Computed values

Formula, Theory, Remark, Dielectric film density [g/cm³], Insulator's high-frequency relative permittivity ε_∞
MgO in contact with GaAs, r2SCAN, a learned potential made the glass; this method failed its lab check, 2.906, 2.899
Si₀.₂Ge₀.₈O₂ in contact with 4H-SiC, r2SCAN, a learned potential made the glass, 3.312, 2.446
Tm₀.₇La₀.₃O₁.₅ in contact with GaN, r2SCAN, a learned potential made the glass, 7.767, 3.812
Hf₀.₅Y₀.₅O₁.₅N₀.₁₇ in contact with 4H-SiC, r2SCAN, a learned potential made the glass, 7.048, 4.183
Er₀.₇Al₀.₃O₀.₉₁N₀.₃₉ in contact with monolayer WSe₂, r2SCAN, a learned potential made the glass; this method failed its lab check, 7.489, 4.172